DFT results

With r²SCAN+U, we obtain for CoFe$_4$GaO$_8$ (space group R3m, #160) an E$_f$ of -1.7 eV per atom. With r2SCAN meta-GGA, we obtain for strontium metatantalate (space group P4/mmm, #123) a magnetic moment per atom of 0.0 μB per atom. Calculations on ZrNbP (space group Pnma, #62) with r2SCAN meta-GGA yield a magnetic moment per atom of 0.0 μB per atom. Calculations on LiNbO3-type FeInO$_3$ (space group R3c, #161) with r²SCAN+U yield a magnetic moment per atom of 0.0 μB per atom. In experiments on ZrSe3 (P21/m), the optical gap is 1.25 eV (ZrSe3 type). With HSE06+D3, we obtain for zirconium triselenide (space group P2$_1$/m, #11) a calculated bandgap of 0.7 eV. With r²SCAN+rVV10, we obtain for CaAl2Si2-type BaCd$_2$As$_2$ (space group P$\bar{3}$m1, #164) a volume per atom of 27 Å³/atom. Calculations on K5Ag3F12 (space group P-1) with r2SCAN meta-GGA yield a volume per atom of 17 Å³/atom. With DFT (PBE), we obtain for Y$_5$Mg$_3$ (space group Im$\bar{3}$m, #229) a bulk elastic modulus of 40 GPa. Calculations on manganese orthosilicate (space group Fd$\bar{3}$m, #227) with r2SCAN meta-GGA yield a magnetic moment per atom of 0.0 μB per atom. Calculations on chalcopyrite CuBS$_2$ with DFT (PBEsol) yield a volume per atom of 14 Å³/atom. With PBEsol+DMFT at 600 K with a fixed double counting, paramagnetic, we obtain for ZrCo$_2$Zn (space group Fm$\bar{3}$m, #225) (double counting: fixed, kelvin: 600) a calculated paramagnetic-phase band gap from dynamical mean-field theory of 0.0 eV, a ratio of the DMFT effective mass to the band mass of 1.4, a Sommerfeld coefficient γ per formula unit from DMFT of 3.3 mJ/(mol K²), a largest long-time local moment (z component, paramagnetic DMFT) of 0.1 μ_B and a largest single-axis instantaneous local moment from dynamical mean-field theory of 1.41 μ_B. With r2SCAN meta-GGA, we obtain for Pd$_2$Ga (space group P6/mmm, #191) a mass density of 10.21 g/cm^3, a formation energy ΔE$_{cp}$ relative to the most competing phases of 443 meV atom⁻¹, a crystal binding energy relative to isolated atoms of 3.88 eV per atom and a D(E$_F$) of 0.55 per eV per atom. With r2SCAN meta-GGA, we obtain for Zn$_2$Ni$_3$FeO$_8$ (space group C2/m, #12) an E$_f$ of -1.4 eV per atom. With r2SCAN meta-GGA, we obtain for La$_2$BeSi$_3$O$_{10}$ (space group P3$_2$, #145) an ion-clamped dielectric constant (r²SCAN) of 3.21. With an optimally tuned hybrid (PBE-based), we obtain for monoclinic yttrium oxytungstate a tuned short-range Hartree–Fock exchange fraction of 25.7 % and a Wannier function spread (tuning orbital) of 1.22 Å². With r2SCAN meta-GGA, we obtain for KI3 (space group P4/mmm) a magnetic moment per atom of 0.0 μB per atom.